DFT results

compound	space group	case	method	remark	result	measured
trigonal Sc2CuIn3	P3m1	-	r2SCAN	-	density 6.450 g/cm³; mean distance to the nearest neighbour 2.791 Å; lattice constant a 4.558 Å; lattice constant c 7.124 Å; mean distance from the In site to its first shell of neighbours 2.860 Å	-
monoclinic CrFe3PtNi	Pm	-	PBEsol	doubtful	density 11.15 g/cm³; mean distance to the nearest neighbour 2.408 Å; lattice constant a 4.192 Å; lattice constant b 2.746 Å; lattice constant c 6.198 Å; β of the conventional cell 99.08 °	-
rhombohedral CaCu4In2Sn	R-3m	-	PBEsol	-	density 7.053 g/cm³; mean distance to the nearest neighbour 2.646 Å; lattice constant a 4.386 Å; lattice constant c 27.25 Å; mean distance from the Cu site to its first shell of neighbours 2.977 Å	-
hexagonal PrPtPdIn	P63mc	-	PBEsol	-	density 11.33 g/cm³; mean distance to the nearest neighbour 2.818 Å; lattice constant a 4.583 Å; lattice constant c 8.982 Å; mean distance from the Pr site to its 8 nearest neighbours 3.025 Å	-
monoclinic Sc3RuCoAl3Ga	Pm	Pm order with 67% unlike pairs	r2SCAN	-	density 4.930 g/cm³; mean distance to the nearest neighbour 2.591 Å; lattice constant a 7.332 Å; lattice constant b 6.410 Å; lattice constant c 7.354 Å; β of the conventional cell 119.7 °	-
hexagonal Ga2GeN	P63/mmc	-	r2SCAN	-	density 6.768 g/cm³; mean distance to the nearest neighbour 2.317 Å; lattice constant a 3.166 Å; lattice constant c 12.78 Å; mean distance from the Ga site to its 3 nearest neighbours 2.188 Å	-
tetragonal La2Ti2O5Se2	I4/mmm	-	r2SCAN	-	density 5.399 g/cm³; mean distance to the nearest neighbour 2.224 Å; lattice constant a 3.929 Å; lattice constant c 24.36 Å; mean distance from the Ti site to its 5 nearest neighbours 1.964 Å	-
Li3GaTe4	I-42m	-	r2SCAN	-	density 4.262 g/cm³; mean distance to the nearest neighbour 2.663 Å; lattice constant a 5.671 Å; lattice constant c 14.56 Å	-
rhombohedral HfWCSi	R3m	-	r2SCAN	-	density 11.74 g/cm³; mean distance to the nearest neighbour 2.290 Å; lattice constant a 3.244 Å; lattice constant c 18.74 Å; mean distance from the W site to its 3 nearest neighbours 2.161 Å	-
HfFeIr2	P4/mmm	-	PBEsol	-	density 17.70 g/cm³; mean distance to the nearest neighbour 2.722 Å; lattice constant a 3.920 Å; lattice constant c 3.778 Å; mean distance from the Hf site to its 12 nearest neighbours 2.739 Å	-
monoclinic AgCuSe2	P21/c	-	r2SCAN	doubtful: two programs disagree under PBEsol	density 6.652 g/cm³; lattice constant b 4.327 Å	-
LuAl2	P6/mmm	-	r2SCAN	-	density 6.509 g/cm³; mean distance to the nearest neighbour 2.764 Å; lattice constant a 4.508 Å; lattice constant c 3.318 Å; mean distance from the Al site to its 3 nearest neighbours 2.603 Å	LuAl2 (Fd-3m): density 6.552 g/cm³ (X-ray density)
tetragonal LaFeGa5	P4/mmm	-	PBEsol	not the ground state; doubtful	density 7.094 g/cm³; mean distance to the nearest neighbour 2.635 Å; lattice constant a 4.275 Å; lattice constant c 6.960 Å; mean distance from the La site to its 14 nearest neighbours 3.123 Å	-
V2RuNi3	P4/mmm	-	PBEsol	-	density 9.017 g/cm³; mean distance to the nearest neighbour 2.510 Å; lattice constant a 2.510 Å; lattice constant c 11.07 Å; mean distance from the Ru site to its 12 nearest neighbours 2.560 Å	-
trigonal TaWSi2C4	P3m1	-	r2SCAN	-	density 8.198 g/cm³; mean distance to the nearest neighbour 1.944 Å; lattice constant a 3.152 Å; lattice constant c 11.04 Å; mean distance from the Ta site to its 4 nearest neighbours 2.058 Å	-
cubic Fe3Ga	Pm-3n	-	r2SCAN	-	density 8.045 g/cm³; mean distance to the nearest neighbour 2.373 Å; lattice constant a 4.610 Å; mean distance from the Ga site to its 12 nearest neighbours 2.577 Å	-
HfVPt2S8	P2/m	-	rev-vdW-DF2	-	density 6.279 g/cm³; mean distance to the nearest neighbour 2.419 Å; lattice constant a 7.972 Å; lattice constant b 3.524 Å; lattice constant c 8.259 Å; β of the conventional cell 93.27 °	-
C11H24Cl6Tl2Te2	P-1	-	HSE06+D3	-	density 2.760 g/cm³; mean distance to the nearest neighbour 1.397 Å; lattice constant a 6.588 Å; lattice constant b 13.14 Å; lattice constant c 14.48 Å; mean distance from the Tl site to its 3 nearest neighbours 2.447 Å	-
trigonal Mn2Ru3Zn	P-3m1	-	r2SCAN	doubtful	density 9.898 g/cm³; mean distance to the nearest neighbour 2.569 Å; lattice constant a 4.229 Å; lattice constant c 10.37 Å; mean distance from the Ru site to its first shell of neighbours 2.722 Å	-
rhombohedral La3Au3Bi2AsH3	R3	-	r2SCAN	-	density 9.881 g/cm³; mean distance to the nearest neighbour 2.202 Å; lattice constant a 7.914 Å; lattice constant c 13.97 Å; mean distance from the Bi site to its 3 nearest neighbours 2.890 Å	-
trigonal HfTi2S2Se4	P3m1	-	r2SCAN+D3(BJ)	-	density 5.485 g/cm³; mean distance to the nearest neighbour 2.530 Å; lattice constant a 3.570 Å; lattice constant c 17.95 Å; mean distance from the Ti site to its 6 nearest neighbours 2.530 Å	-
tetragonal Ag2GaO4	I41/a	-	r2SCAN	-	density 7.205 g/cm³; mean distance to the nearest neighbour 1.980 Å; lattice constant a 5.521 Å; lattice constant c 10.57 Å; mean distance from the Ga site to its 8 nearest neighbours 2.307 Å	-
Sc2CuAgO4	P-6m2	-	r2SCAN	-	density 5.059 g/cm³; mean distance to the nearest neighbour 1.994 Å; lattice constant a 3.218 Å; lattice constant c 11.90 Å; mean distance from the Sc site to its 6 nearest neighbours 2.122 Å	-
rhombohedral Ge4TeF6	R3	-	r2SCAN+rVV10	-	density 4.248 g/cm³; mean distance to the nearest neighbour 1.967 Å; lattice constant a 8.651 Å; lattice constant c 9.628 Å; mean distance from the Te site to its 3 nearest neighbours 2.851 Å	-